Computed values

the reaction Ru(EtCp)2(g) + 4 HCHO(g) → Ru(s) + 7 C2H2(g) + 4 CO(g) + 6 H2(g) was studied in RPBE//rev-vdW-DF2 (remark: this method missed its lab check, putting depositions too far uphill), where its electronic energy of reaction equals 17.16 eV, its Gibbs free energy change at 200 °C for gaseous reactants and products each at 1 bar equals 6.85 eV, its Gibbs free energy change at 300 °C for gaseous reactants and products each at 1 bar equals 5.07 eV and its Gibbs free energy change at 400 °C for gaseous reactants and products each at 1 bar equals 3.27 eV. Within optB88-vdW//rev-vdW-DF2, RhF$_6$(g) + 3 HCHO(g) → Rh(s) + 3 CO(g) + 6 HF(g) (remark: this method missed its lab check, putting depositions too far uphill) is found to have an electronic energy of reaction of -5.83 eV, a Gibbs free energy change at 200 °C for gaseous reactants and products each at 1 bar of -9.33 eV, a Gibbs free energy change at 300 °C for gaseous reactants and products each at 1 bar of -10.03 eV and a Gibbs free energy change at 400 °C for gaseous reactants and products each at 1 bar of -10.73 eV.